crystal  system  theory  Pb 6p contribution to the orbital occupied by the extra electron at the optimized anion geometry [%]  S 3p contribution to the orbital occupied by the extra electron at the optimized anion geometry [%]  root-mean-square (RMS) radius of the orbital occupied by the extra electron in the geometry-optimized anion [Å]
gaseous PbS  name: lead monosulfide  ωB97M-V//ωB97X-D3(BJ)  78  18  2.4